compound	symmetry	theory	remark	result
Ba4Pd8As4BiSb3	No. 38	r2SCAN	-	near-Fermi-level density of states (DOS, window half-width ≈ 0.4 eV) 0.401 states/eV per atom; ΔE_mix vs. I4/mmm BaPd2AsSb and I4/mmm BaPd2AsBi 0.278 meV/atom
HoNi4Au	F-43m	PBEsol	doubtful	near-Fermi-level density of states (DOS, window half-width ≈ 0.4 eV) 1.791 states/eV per atom; spin polarization around the Fermi energy -48.08 %